Computed values

compound; system; method; remark; excess stress per face along the cell's 5.01 Å edge (positive if tensile) [N/m]; excess stress per face perpendicular to the cell's 5.01 Å edge (positive if tensile) [N/m]; magnitude of the shear excess stress per face along the cell's 5.01 Å edge [N/m]
unsupported 6-cation-layer (001) slab cleaved from ferroelectric o-HfO₂ (Pca21); polar axis c, with 1 × (O replaced by 2 Cl) on each face per 26 Å² cell, faces named by its polarization as cut; r²SCAN+rVV10; "not checked against measurements; the film left that phase as it relaxed, and what it became depends on the search"; -8.42; -6.26; 0.41